Calculated properties

Formula, Case, Method, Remark, Change in E_ads with respect to the pristine surface (positive = less strongly bound) [eV]
COOH* on Ir(111) at an acac precoverage of 1.9 nm⁻², "1.61 nm² cell, acac: acetylacetonate", optB88-vdW//rev-vdW-DF2, the same calculation in rev-vdW-DF2 missed its lab check on clean surfaces; the clean surface's cell may differ in width, -0.24
CH3 on Cp-precovered Ru(0001) (1.3 Cp/nm²), 1.59 nm² of surface per periodic cell, optB88-vdW//rev-vdW-DF2, the same calculation in rev-vdW-DF2 missed its lab check on clean surfaces; the clean surface's cell may differ in width, 0.09
SiH3 on Me-amd-precovered Ni/Si-terminated NiSi(111) (1.9 Me-amd/nm²), "1.54 nm² cell, Me-amd: N,N'-dimethylacetamidinate", optB88-vdW//rev-vdW-DF2, "the same calculation in rev-vdW-DF2 missed its lab check on clean surfaces; the layer rearranges into a higher form than its reference, and a lower one may exist; the search may have missed a lower arrangement of the layer; the clean surface's cell may differ in width", 0.18
MoOCl3 adsorbed on Mo(110) with a precoverage of 10.7 NH nm⁻², 1.12 nm² of surface per periodic cell, r2SCAN+rVV10//rev-vdW-DF2, "the same calculation in rev-vdW-DF2 missed its lab check on clean surfaces; the layer rearranges into a higher form than its reference, and a lower one may exist; it may split as it lands; an adsorbed state may be short-lived", 2.64
Ru(CO)4* on Al-terminated RuAl(100) precovered by CH3* at 5.6 nm⁻², 1.07 nm² of surface per periodic cell, optB88-vdW//rev-vdW-DF2, "the same calculation in rev-vdW-DF2 missed its lab check on clean surfaces; the layer rearranges into a higher form than its reference, and a lower one may exist; it may split as it lands", 1.39
SiH4 adsorbate on the Si-terminated (011) surface of IrSi (axis setting b < a < c) precovered with 8.9 Cl atoms per nm², 1.57 nm² of surface per periodic cell, optB88-vdW//rev-vdW-DF2, the same calculation in rev-vdW-DF2 missed its lab check on clean surfaces; an adsorbed state may be short-lived, 0.01
H2O2 adsorbed on O-precovered Rh(111) with 11.9 O atoms per nm², 1.01 nm² of surface per periodic cell, RPBE//rev-vdW-DF2, the same calculation in rev-vdW-DF2 missed its lab check on clean surfaces; an adsorbed state may be short-lived, 0.03
Si2H6 adsorbate on the Si-terminated (111) surface of CoSi2 precovered with 3.4 C₂H₅C₅H₄ per nm², 1.49 nm² of surface per periodic cell, r2SCAN+rVV10//rev-vdW-DF2, the same calculation in rev-vdW-DF2 missed its lab check on clean surfaces; the layer has a lower arrangement that the search missed; the clean surface's cell may differ in width, -0.03
SiH3SiHSiH3 adsorbed on Si-terminated Mo3Si(110) precovered with 8.9 Cl per nm², 1.35 nm² cell, optB88-vdW//rev-vdW-DF2, "the same calculation in rev-vdW-DF2 missed its lab check on clean surfaces; the layer rearranges into a higher form than its reference, and a lower one may exist; an adsorbate has partly split", 2.42
NbI5 on NbSi2(10-12) with Si termination and an H precoverage of 9.8 per nm², 1.53 nm² of surface per periodic cell, optB88-vdW//rev-vdW-DF2, "the same calculation in rev-vdW-DF2 missed its lab check on clean surfaces; the surface itself rearranges; the layer rearranges into a higher form than its reference, and a lower one may exist; an adsorbed state may be short-lived; it may split as it lands", 1.01